DFT results

When tetragonal Hf2Au3 (P4/nmm) is calculated with DFT-PBEsol, the bulk modulus B0 is 169 GPa.
When cubic Ba2AuCu (Fm-3m) is calculated with DFT-PBEsol, the bulk modulus B0 is 35 GPa.
When hexagonal CaLaNi4Ge2 (P-6m2) is calculated with DFT-PBEsol, the bulk modulus B0 is 90 GPa.
We ran PET-MAD-S 1.6 (machine-learned potential) on orthorhombic Cu2CdGeSe2Te2 (Fmm2) and found that its bulk modulus B0 is 54 GPa.
When tetragonal MgZnCdHgTe4 (I-4) is calculated with MACE-MPA-0+D3(BJ) (machine-learned potential), the bulk modulus B0 is 43 GPa.
When monoclinic SnPbSi4Ge6 (C2) is calculated with DFT-PBEsol, the bulk modulus B0 is 68 GPa.
We ran PET-MAD-S 1.6 (machine-learned potential) on orthorhombic AuSnSb (Pbca) and found that its bulk modulus B0 is 80 GPa.
When Tl2Cu2HfSe4 (C2/m) is calculated with PET-OMAD-S (machine-learned potential), the bulk modulus B0 is 44 GPa.